Calculated properties

rev-vdW-DF2 run on *CH₃C(C)CH + *O → *CH₂C(C)CH + *OH on Ru(101̄5) finished: carbon-hydrogen distance in the activated complex (bond being broken) = 1.48 Å, transition-state H–O distance for the bond being formed = 1.18 Å, TS imaginary mode frequency with a frozen slab (absolute value) = 1288 cm^-1, net charge on the adsorbate at the saddle point (Bader partitioning) = -1.41 e, ZPE correction to the forward barrier = -0.14 eV